First-principles data

formula, symmetry, system, method, remark, result
zirconium monocarbide, "Fm-3m, No. 225", Pd incorporated on the Zr sublattice, RPBE on r2SCAN geometries, not checked against measurements, "defect formation energy of dissolved Pd, chemical potentials fixed by bulk Pd and bulk Zr 5.23 eV"
third transition state of the Si-O cleavage reaction in the aqueous etching of SiO2 by H3PO4 (modeled with the SiF3-OSiF3 cluster), -, "3 further explicit waters, etchant at 1 mol/L, associative path; at this point: Si-O breaks and 2 H transfers", B3LYP-D4/C-PCM, -, internuclear distance of the scissile Si–O bond to the leaving group 2.865 Å; unsigned wavenumber of the imaginary mode 42 cm-1